Within LDA, Pb$_3$Zn$_3$Se$_5$Te (P3m1) (remark: doubtful: the gap is so narrow that the bands may be inverted) is found to have a hole mass (harmonic mean over directions) of 0.543 m_e.
Al$_2$NP (Pmc2$_1$) was studied in r2SCAN+D3(BJ), where its hole mass (harmonic mean over directions) equals 0.444 m_e.
Within PBEsol, KLi2PS4 (I-42m) is found to have a hole mass (harmonic mean over directions) of 2.628 m_e, a shear modulus (Hill average) of 17.14 GPa, a Young's modulus (Hill average) of 43.44 GPa, an elastic constant C11 of 61.11 GPa and an elastic constant C12 of 26.91 GPa.
Within PBEsol, In$_2$Ga$_2$AlN$_5$ (I$\bar{4}$m2) is found to have a hole mass (harmonic mean over directions) of 0.262 m_e, a shear modulus (Hill average) of 80.50 GPa, a Young's modulus (Hill average) of 208.1 GPa, an elastic constant C11 of 303.6 GPa and an elastic constant C12 of 60.82 GPa.